Compound	Symmetry	Case	expt.	Theory	Result
FePd8	No. 139	-	-	r2SCAN	total magnetic moment per atom 0.70 μB per atom
Nb3TeI7	No. 160	-	-	at 0 K, r²SCAN+rVV10	largest clamped electro-optic coefficient 11.51 pm/V; maximum clamped electro-optic figure of merit n³r 155.3 pm/V; maximum clamped electro-optic figure of merit n³r/ε (ε along the field) 26.40 pm/V
Fe2P3O10	No. 11	-	-	r²SCAN+U	total magnetic moment per atom 0.00 μB per atom
KNa2Sb	Fm-3m	(111) surface	-	r²SCAN+rVV10	γ_surf 0.40 J m-2
Ag2Al2TeS3	No. 5	-	-	Boltzmann equation in r²SCAN	coherence fraction κC/(κP + κC) at room temperature from r2SCAN BTE calculations 17.49 %; ratio of maximum to minimum directional lattice thermal conductivity at room temperature from the Boltzmann transport equation with the r2SCAN functional 1.13; κ_lat along the lowest-conductivity axis (T = 300 K, BTE, r²SCAN) 0.75 W/(m K); r2SCAN Boltzmann-equation mean phonon linewidth relative to frequency at room temperature 4.64 %; average κL at room temperature (BTE, r2SCAN) 0.78 W/(m K)
La2YCo	Pnma	-	-	r2SCAN	heat of formation 0.01 eV/atom
spinel ZnGa2O4	Fd-3m	-	bulk modulus 233 GPa (spinel)	PBEsol, Reuss's bound at 300 K	PBEsol-calculated K_Reuss at room temperature 179.6 GPa
Bi12SbO20	I23	-	-	r2SCAN	cell volume per atom 16.6 Å³ per atom